{"formula": "W (110), bare", "case": "reaction Ru(dmpd)2 → Ru(dmpd)* + dmpd* (Ru(dmpd)2 = bis(2,4-dimethylpentadienyl)ruthenium), 1.13 nm² supercell", "xc": "rev-vdW-DF2//r2SCAN+rVV10", "remark": "not checked against measurements", "reaction energy (from the separated reactants to the adsorbed products) [eV]": -4.90}
{"formula": "reaction Ir(cyclo[CCH2CH2CHCHCH2CH2CH])(EtCp)* → Ir(EtCp)* + cyclo[CCH2CH2CHCHCH2CH2CH]* on Ir(211)", "xc": "optB88-vdW//rev-vdW-DF2", "remark": "this method puts whole depositions too far uphill", "reaction energy (each species adsorbed separately) [eV]": -0.53}
{"formula": "methylated silica glass (SiCOH) with equal numbers of methyl groups and Si atoms (simulation cell Si22C22O33H66)", "case": "reaction Si-O + HCl → Si-Cl + H-O of one molecule with one Si-O bond, at one 1.64 Å bond picked for a low transition state, with the attacked Si bonded to O at 1.61, O at 1.64, O at 1.64 and C at 1.84 Å, and the leaving O to 2 Si at an angle of 127° to the bond", "xc": "rev-vdW-DF2 on r2SCAN+rVV10 geometries", "remark": "the same calculation in r2SCAN+rVV10 missed its lab check on reaction energies; the glass is a bond-switching model", "reaction energy (from the free gas and the empty glass, negative if favourable) [eV]": 0.15}
{"formula": "surface reaction cyclo[C(CHC)CH(O)CCHCHCH](ads) → cyclo[C(CHC)CCHCHCCH(O)](ads) + H(ads) on Ru(10-15)", "xc": "optB88-vdW//rev-vdW-DF2", "remark": "not checked against measurements", "reaction energy (each species adsorbed separately) [eV]": 0.16}
{"formula": "PH_ads → H_ads + P_ads on the (0001) surface of cobalt", "xc": "optB88-vdW//rev-vdW-DF2", "remark": "not checked against measurements", "reaction energy (each species adsorbed separately) [eV]": -0.55}
{"formula": "OH-terminated amorphous Al2O3 (7.2 OH nm⁻²)", "case": "reaction O-H* + Mo(NtBu)2(NMe2)2 → O-Mo(NtBu)2(NMe2)* + HNMe2 (Mo(NtBu)2(NMe2)2 = bis(tert-butylimido)bis(dimethylamido)molybdenum) at a full inhibitor layer of ethanol (bound by EtOH + OH* → C2H5O* + H2O; 5.4 per nm²), 1.11 nm² supercell", "xc": "ωB97M-V//r2SCAN+rVV10", "remark": "not checked against measurements; a surface atom is drawn up, over an unknown barrier; one patch of a glass that a learned potential made; the slab has a lower form", "reaction energy (from the separated reactants to the adsorbed products) [eV]": 0.81}
{"formula": "the reaction Ta(N(CH3)2)2(NH2)* + H* → Ta(N(CH3)2)(NH2)* + HN(CH3)2* on N-terminated ε-TaN(10-11)", "xc": "r2SCAN+rVV10//rev-vdW-DF2", "remark": "this method puts whole depositions too far uphill", "reaction energy (each species adsorbed separately) [eV]": 0.60}
{"formula": "amorphous Si2N2O", "case": "reaction Si-O + HF → Si-F + H-O of one molecule with one Si-O bond, at one 1.61 Å bond picked as typical, with the attacked Si bonded to 3 O and 1 N, and the leaving O to 2 Si at an angle of 122° to the bond", "xc": "rev-vdW-DF2 on r2SCAN+rVV10 geometries", "remark": "the same calculation in r2SCAN+rVV10 missed its lab check on reaction energies; a learned potential made the glass; the attacked bond doesn't fully break", "reaction energy (from the free gas and the empty glass, negative if favourable) [eV]": 0.82}
{"formula": "H-terminated 4H-SiC(0001) with bilayer steps", "case": "reaction H* + H* → H2(g) (recombinative desorption) at an atom of a step's edge and the lower terrace's nearest (C-H and Si-H), 2.62 nm² surface cell", "xc": "rev-vdW-DF2//r2SCAN+rVV10", "remark": "not checked against measurements", "reaction energy (to the separated products) [eV]": 3.59, "reaction energy (to the adsorbed products, before desorption) [eV]": 3.53, "desorption energy of the gaseous product [eV]": 0.06}
{"formula": "elementary step SiI4* → SiI3* + I* on the Ni-terminated (100) surface of δ-Ni2Si (axes b < a < c)", "xc": "rev-vdW-DF2", "remark": "not checked against measurements", "reaction energy (each species adsorbed separately) [eV]": -2.16}
{"formula": "OH-terminated amorphous SiO2 (4.1 OH nm⁻²)", "case": "reaction O-H* + SiH(NMe2)3 → O-SiH(NMe2)2* + HNMe2 (SiH(NMe2)3 = tris(dimethylamino)silane) at a full inhibitor layer of (dimethylamino)trimethylsilane (bound by SiMe3(NMe2) + H* → SiC3H9* + C2H7N; 2.8 per nm²), 1.45 nm² supercell", "xc": "optB88-vdW//r2SCAN+rVV10", "remark": "not checked against measurements; one patch of a glass that a learned potential made; the slab has a lower form", "reaction energy (from the separated reactants to the separated products) [eV]": 0.18}
{"formula": "Cu (111), bare", "case": "reaction HfCp(OMe)3 → C8H13HfO3* + H* (by C-H scission; HfCp(OMe)3 = (cyclopentadienyl)trimethoxohafnium), 0.88 nm² supercell", "xc": "rev-vdW-DF2//r2SCAN+rVV10", "remark": "not checked against measurements", "reaction energy (from the separated reactants to the adsorbed products, with the surface annealed) [eV]": -0.50}